r2SCAN+rVV10 run on Ca2PbI6 [C2/m] finished: mean bond length between the I site and its 3 nearest neighbours = 3.165 angstrom